Simulation summary

r2SCAN on r2SCAN+rVV10 geometries gives a Cl atom (in Cl3Si; bonded to Si, and to Zn of the surface; Cl-Si 2.10 Å, Cl-surface Zn 2.56 Å) of the adsorbed product of the step Si2Cl6 → SiCl3* + SiCl3* (SiCl3 = trichlorosilyl) on bare wurtzite ZnO(10-10) (coverage 0.75 per nm²) (remark: the product may have lower forms) a ground-state q_Bader(Cl) of -0.72 e, a net Bader charge of the core-ionized chlorine atom, core-hole charge included of -0.01 e and a Bader electron gain ΔN of the adsorbate in response to core ionization (overestimates the transferred charge) of 0.18.
r2SCAN+rVV10 predicts that the etch step F2(g) → F (on a further Ge) + F (on a further Ge), with the surface's Ge-H parted, and Ge-H and H-F formed (the first reaction of F2 near the Ge-Ge back bond of (*Ge)GeF3; once the site has reacted with 2 HF) on H-terminated Ge(111) (one H per surface Ge atom) (1.25 nm² cell) (remark: this method missed its lab check on barriers; another bond may react more easily; no saddle was found; the barrier from the intact adsorbed state is unknown) has an activation energy E_a referenced to the path's starting point of 0.00 eV.
RPBE gives a single Au adatom on 1.5% biaxially tensile-strained Mo(110) (remark: not checked against measurements) a lowest hopping diffusion barrier of 0.166 eV.
ωB97M-V/C-PCM//B3LYP-D4 gives Al-N bond breaking by HF(aq) in AlN modeled as an AlF2(H2O)-NHAl(OH)2(H2O) cluster (3 further explicit waters, etchant at 1 mol/L, a path on which the metal first binds the new group) (remark: this method missed its lab check; includes the metal's uptake of water; the metal may hold too few waters; forms with a further bridge, which can be much lower, were left out) a ΔG of the reactant complex vs. separated reactants (25 °C) of -23.3 kJ mol⁻¹, a Gibbs energy of activation Δ‡G for TS1 measured from the isolated reactants (formation of the Al-F bond, 25 °C) of 0.2 kJ mol⁻¹, a Gibbs free energy change from the separated reactants to the bond-intact intermediate bearing a new non-water ligand on the metal center at 25 °C of -48.3 kJ mol⁻¹, a ΔG‡ of the second TS (Al–N scission with H transfer, 25 °C) measured from the separated reactants of -8.9 kJ mol⁻¹ and a ΔG(separated reactants → product complex) at 25 °C of -113.4 kJ mol⁻¹.
r2SCAN+rVV10 predicts that the band of the Hf-O stretch of OH bonded to Hf (the highest in wavenumber of 3 such; one mode per cell) at the reacting site after the step O-Hf(C5H5)(OH)2* + H2O → O-Hf(OH)3* + CpH (earlier: HfCp(NMe2)3 binds at O-H and loses NMe2 as HNMe2, then H2O replaces the grafted group's NMe2 with OH, releasing HNMe2 (twice)) on α-cristobalite SiO2(101) with a single-silanol density of 4.9 nm⁻² (1.6 nm² cell) (remark: not checked against measurements; the product may have lower forms; less sure, as it couples to atoms that were held) has an infrared intensity per cell for polarization perpendicular to the surface of 45 km/mol.
ωB97M-V/SMD//B3LYP-D4 gives the reaction in which HF2⁻ cleaves the Ge–N bond of GeF3-NHGe(OH)3, a model fragment of an oxidised germanium nitride surface, in an aqueous medium (3 further explicit waters, etchant at 1 mol/L, associative path) (remark: this method missed its lab check; the change with temperature is unreliable) a free energy of activation ΔG_act (80 °C, max. rise from reactants or any prior minimum) of 47.6 kJ mol⁻¹ and a log10 of the per-bond transition state theory rate in s⁻¹ at 80 °C in 1 M etchant of 5.8.
r2SCAN meta-GGA gives a Ga atom (bonded to 4 O at 1.83 to 1.87 Å) (the 3rd highest in coupling of 3 such) in amorphous In-Ga-Zn-O (In:Ga:Zn = 1:4:1) (defect-free, quenched sample 6) (remark: such values missed their lab check; a learned potential made the glass) a C_Q (e²qQ/h) of ⁷¹Ga of -18.5 MHz and an asymmetry η_Q of the quadrupole coupling tensor of 0.72.
optB88-vdW//rev-vdW-DF2 predicts that the step HCOOH* + O* → HCOO* + OH* on Ru(0001) with a preadsorbed O coverage of 9.8 nm⁻² (1.02 nm² cell) (remark: the same calculation in rev-vdW-DF2 missed its lab check on clean surfaces' barriers; the saddle is mainly another motion than the bond's breaking) has an E_a,rev (from separately adsorbed products) of 0.83 eV and a change in apparent activation energy relative to the clean surface, both measured from the gas phase of 0.71 eV.
r2SCAN on HSE06 geometries predicts that nitrogen-site fluorine complexed with gallium-site iron in wurtzite gallium mononitride (charge +1, spin 2, about Cs symmetry, nucleus: F with 3 Ga at 2.09 to 2.14 Å, part of the defect, 2.68 Å from the atom with the most spin) has a site spin magnetisation (Voronoi-cell integration) of -0.004 electrons.
ωB97M-V/SMD//B3LYP-D4 gives In-O bond breaking by HBr(aq) in In2O3 modeled as an In(OH)2(H2O)-OIn(OH)2(H2O) cluster (3 further explicit waters, etchant at 1 mol/L, its parts already together, a path on which the metal first binds the new group) (remark: this method missed its lab check; includes the metal's uptake of water; the metal may hold too few waters; forms with a further bridge, which can be much lower, were left out) a ΔG of the reactant complex vs. separated reactants (25 °C) of -107.2 kJ mol⁻¹.
rev-vdW-DF2 gives Hf(NH2)CpCl2 adsorbed on Hf/N-terminated HfN(100) a d_max(C-C) within the adsorbate of 1.43 Å, a maximum Hf–Cl bond distance in the adsorbate of 2.65 Å and a hafnium–nitrogen bond length in the adsorbate of 2.23 Å.
PW6B95-D3(BJ)//ωB97X-D3(BJ) predicts that the product complex of the gas-phase protolysis MoHCp(CO)3 + N2H4 → MoH(NH2NH)(CO)3 + CpH (singlet) (remark: not checked against measurements) has an enthalpy minus the summed enthalpies of the isolated reactants, all at 298 K of 106.8 kJ mol⁻¹.
r2SCAN meta-GGA gives interstitial O near the SiO2/Si(001) interface (0.4 Å into the Si from interface 1, bonded to 2 Si at charge +2, bonded to 2 Si at charge -2) (remark: one site in one model; shallow levels aren't counted; the defect moves or rebonds away from this site) a charge state stable for all Fermi levels in the Si band gap of 0.00 e.
r2SCAN+rVV10 gives acetylacetone (enol) adsorbed on fluorinated α-Al2O3(0001), with 5.1 terminal F and 5.1 bridging F per nm² (coverage 0.73 per nm², intact) (remark: a bond of the surface opens) a shortest O_ads–Al_surf bond distance of 1.84 Å.
HSE06 hybrid DFT gives interstitial Mn in 3C-SiC (space group F-43m) (remark: a lower state may be missing; less sure for a partly filled d or f shell; this method missed its lab check) a (+/0) thermodynamic transition level above the valence band edge of 2.07 eV and a (+/0) thermodynamic transition level below the conduction band edge of 0.16 eV.
CCSD(T)//ωB97X-D3(BJ) predicts that gaseous PhPO3H2 (name: phenylphosphonic acid) (remark: not checked against measurements; the ion is at best metastable) has an adiabatic electron affinity (EA_a) of -0.09 eV and a negative-ion vertical detachment energy of 0.27 eV.
DFT (PBEsol) predicts that monolayer NbOI2 in the NbOI2-type structure (at +1% biaxial strain, relaxed from a polar start) (remark: not checked against measurements) has a theoretical energy gap of 0.74 eV.
r2SCAN molecular dynamics predicts that one impact of a neutral 50 eV Ar atom on bare W(110) (incident at 55° from the normal, on a line that passes 1.28 Å from W at the top and 1.59 Å from W at the top, slab at 0 K, depths below the host's highest atom, negative above it) (remark: one trajectory, not a mean) has a substrate kinetic energy E_k at 26 fs of 0.01 eV, a substrate kinetic energy E_k at 30.4 fs of 0.16 eV, a substrate kinetic energy E_k at 33.3 fs of 0.94 eV, a substrate kinetic energy E_k at 44.7 fs of 4.07 eV, a substrate kinetic energy E_k at 62.7 fs of 2.66 eV and a substrate kinetic energy E_k at 84.8 fs of 1.78 eV.
HSE06 hybrid DFT gives titanium-site molybdenum in antiferrodistortive strontium titanium trioxide (net spin 0 μB at charge +2 and 1 μB at charge +1) (remark: depends on the cell's size; may include a distortion of the host itself) a configuration coordinate displacement ΔQ for the +2/+1 transition of 1.70 amu^½ Å and a largest atom displacement on changing charge state, +2/+1 of 0.09 Å.
r2SCAN meta-GGA predicts that Cu (space group Fm-3m) (in shear on (111) along [1-10], other stresses relaxed) has a lowest phonon frequency at 10.5% shear strain (small-supercell wavevectors, translational modes excluded, negative if imaginary) of 2.15 THz.
HSE06 ΔSCF on r2SCAN geometries gives a Ga atom (neighbours O at 1.75, 1.77 and 1.78 Å; nearest metal Ga at 3.07 Å; 2.72 Å from the defect) at an O vacancy (charge +2; the missing O was bonded to 1 Ga and 2 Zn; nearest metals Zn at 2.2 Å, Ga at 2.7 Å, Zn at 2.8 Å, Zn at 3.0 Å and Ga at 3.5 Å) in amorphous InGaZnO4 quenched at 3 K/ps (remark: not checked against measurements; a learned potential made the glass; includes a lasting rearrangement of the glass; without the cell's charged background, about 0.2 eV higher per unit of positive charge) a Ga 2p BE shift vs. mean Ga BE of the defect-free film of 1.16 eV.
DD-RSH-CAM + a hydrogenic model with r2SCAN's band mass predicts that selenium-site phosphorus in rock-salt lead monoselenide (space group Fm-3m, no. 225) (remark: spin-orbit coupling matters here, and is left out; this method missed its lab check) has a (0/−) thermodynamic transition level above the valence band edge of 0.00 eV and a (0/−) thermodynamic transition level below the conduction band edge of 0.54 eV.
r2SCAN meta-GGA predicts that a Ga atom (bonded to 4 O; 3.20 Å from the defect) at an O vacancy (charge +2; the missing O was bonded to 2 Ga and 1 Zn; nearest metals Zn at 2.6 Å, Zn at 3.0 Å, Ga at 3.1 Å, Ga at 3.2 Å and Ga at 3.6 Å) in amorphous GaZnO_x (Ga/Zn = 2/1) (remark: such values missed their lab check; a learned potential made the glass) has a C_Q (e²qQ/h) of ⁷¹Ga of 14.9 MHz and an asymmetry η_Q of the quadrupole coupling tensor of 0.55.
HSE06 hybrid DFT gives oxygen-site fluorine complexed with zirconium-site gallium in monoclinic zirconium(IV) oxide (space group P2_1/c, no. 14) (in its lowest form at each charge) (remark: not checked against measurements) a lowest principal elastic dipole moment at charge 0 (positive sign: defect expands the lattice) of -6.9 eV, a median of the three elastic dipole tensor eigenvalues for the defect with charge 0 (positive when the crystal tends to expand) of -2.1 eV and a highest principal component of the elastic dipole tensor, P_max (charge state 0, positive for expansion of the host) of 2.2 eV.
r2SCAN meta-GGA gives an O atom (bonded to 3 In; 1.97 Å from the defect) at interstitial H (charge +1; as a hydroxyl; nearest metals In at 2.4 Å, In at 2.6 Å, In at 2.6 Å, In at 2.8 Å and In at 2.9 Å) in amorphous InGaO_x (In/Ga = 3/1) (remark: not checked against measurements; a learned potential made the glass; without the cell's charged background, about 0.2 eV higher per unit of positive charge; with the core hole its sign may differ) an initial-state O 1s core-level shift (CLS) from the mean O binding energy in the defect-free film of 0.47 eV and an initial-state O 1s core-level binding energy shift relative to the same atom in the defect-free structure of 0.26 eV.
harmonic transition-state theory on rev-vdW-DF2 predicts that the reaction Co(tmeda)Cl2* → Co(CH3N(CH2)CH2CH2N(CH3)CH3)Cl2* + H* on Si-terminated CoSi2(111) precovered with 6.1 Co per nm² (1.49 nm² cell, tmeda: tetramethylethylenediamine) (remark: this method missed its lab check on clean surfaces' barriers; the barrier may be too high, as the path starts above the reactants' lowest state; may be too fast, as any rise to the separated fragments isn't counted) has a base-10 logarithm of the reactive sticking coefficient at 300 °C of 0.0.
RPBE//rev-vdW-DF2 gives the reaction SiH* → H* + Si* on Si-terminated Mo3Si(110) precovered with 8.9 C per nm² (1.35 nm² cell) (remark: not checked against measurements; the surface itself rearranges; the layer rearranges into a higher form than its reference, and a lower one may exist; an adsorbed atom has sunk below the surface; an adsorbed state may be short-lived; may include a further rebuilding of the surface) a reaction energy relative to isolated adsorbed species, without coadsorbate interactions of -0.21 eV.
r2SCAN-D4/SMD//B3LYP-D4 with 12 explicit outer waters gives the reaction of the [Co(C3H2O4)(H2O)4]⁺ cation with the C3H2O4²⁻ dianion in water to produce [Co(C3H2O4)2(H2O)2]⁻ plus 2 H2O (ligand, in any protonation state: malonate) (remark: the same calculation in ωB97M-V/SMD missed its lab check; the method's mean absolute error on like measurements is 2.9 log units; a structure keeps a stray imaginary mode) a log K for binding at 25 °C of 7.4.
r2SCAN meta-GGA gives an O atom (bonded to 1 Ga and 2 Zn; 3.27 Å from the defect) at an O vacancy with one H 4.0 Å away (charge -1; as H on metal; the missing O was bonded to 2 Ga and 2 Zn; the metals nearest to the vacant site are Ga at 1.3 Å, Zn at 1.8 Å, Zn at 2.1 Å, Zn at 3.2 Å and Zn at 3.4 Å) in amorphous GaZnO_x (Ga/Zn = 1/1) (remark: such values missed their lab check; a learned potential made the glass; metals trap two of the electrons) a C_Q(¹⁷O) of 4.04 MHz and an asymmetry η_Q of the quadrupole coupling tensor of 0.41.
r2SCAN ΔSCF on HSE06 geometries predicts that an O atom (bonded to 2 Ge at 1.75 Å with an angle of 123°; 3.7 Å from the defect's centre; 1.8 Å into the amorphous GeO2 from the interface) at a Ge dangling bond (backed by three Ge) (charge 0; spin moment 1 μB; at the interface) in a stack of GeO2/Ge(001) (model 2) (remark: atoms' shifts narrowly missed their lab check; one small model of the interface; the mean of any spin-split line) has an O 1s core-level shift with respect to the mean binding energy in the interior of a-GeO2 without the defect of -0.68 eV.
HSE06 hybrid DFT predicts that Cl on O's site in amorphous In-Ga-Zn oxide (In:Ga:Zn = 3:1:1) (mean over sites) (remark: a learned potential made the glass; not checked against measurements; some of the neutral vacancies are shallow in r2SCAN, and may ionise in a larger cell) has a Fermi level, counted upwards from the conduction band minimum, at which the ion takes two electrons and parts into a neutral O vacancy and a distant ion (charge +1) of 0.80 eV.
r2SCAN+rVV10 predicts that In5/Pt(111) (lowest form found, unreacted with the surface) (remark: this method missed its lab check; a larger cell may hold a lower, longer shape; the program warned about an electronic state) has an energy per atom to break the cluster up completely into isolated adatoms on the surface of -0.11 eV, a dissociation energy for loss of one atom as an isolated adatom of -0.17 eV, a per-atom atomisation energy of the adsorbed cluster into gas-phase atoms, leaving the clean slab of 4.06 eV and a dissociation energy into adsorbed 3-atom and 2-atom clusters of -0.24 eV.